{"formula": "decomposition SiBr2CH3* → CH3* + SiBr2* on MoSi2(110) (tetragonal, Mo/Si-terminated)", "xc": "RPBE//rev-vdW-DF2", "remark": "not checked against measurements", "reaction energy (each species adsorbed separately) [eV]": 0.68}
{"formula": "pristine α-Al2O3(1-102)", "case": "etch step *OH + *OH → *O + H2O(g) (H2O forming from OH and a neighbouring OH; once the site has reacted with 2 HF), supercell cross-section 1.22 nm²", "xc": "r²SCAN+rVV10", "remark": "not checked against measurements; the initial surface may have a lower form; the product is barely a minimum", "reaction energy (to the adsorbed products, before desorption) [eV]": 1.64}
{"formula": "AlCl2F(ads) → AlCl2(ads) + F(ads) on Al-terminated NiAl(100)", "xc": "rev-vdW-DF2", "remark": "this method puts whole depositions too far uphill", "reaction energy (each species adsorbed separately) [eV]": 0.13}
{"formula": "reaction Rh(CH2CHCHCH2)(Cp)* + O* → Rh(cyclo[CCHCHCHCH])(CH2CHCHCH2)* + OH* on Rh(100)", "xc": "optB88-vdW//rev-vdW-DF2", "remark": "this method puts whole depositions too far uphill; an adsorbate's ring lies on the surface, and has nearly left its metal", "reaction energy (each species adsorbed separately) [eV]": -0.76}
{"formula": "the reaction Hf(NH2)F4* → HfF4* + NH2* on Hf/N-terminated HfN(100)", "xc": "RPBE//rev-vdW-DF2", "remark": "this method puts whole depositions too far uphill", "reaction energy (each species adsorbed separately) [eV]": 1.04}
{"formula": "surface reaction CCCHO_ads → HCO_ads + C2_ads over Ir(100)", "xc": "optB88-vdW//rev-vdW-DF2", "remark": "not checked against measurements", "reaction energy (each species adsorbed separately) [eV]": 0.06}
{"formula": "surface reaction CH3OH_ads → CH3O_ads + H_ads on Mo(110) with 7.1 × 10¹⁴ cm⁻² of preadsorbed CO", "case": "cell cross-section 1.12 nm^2", "xc": "r²SCAN+rVV10//rev-vdW-DF2", "remark": "not checked against measurements", "reaction energy (each species adsorbed separately) [eV]": -1.22}
{"formula": "step MoBr4* + H* → MoBr3* + HBr* on Mo5Si3(110) with Si termination", "xc": "optB88-vdW//rev-vdW-DF2", "remark": "this method puts whole depositions too far uphill", "reaction energy (each species adsorbed separately) [eV]": -0.08}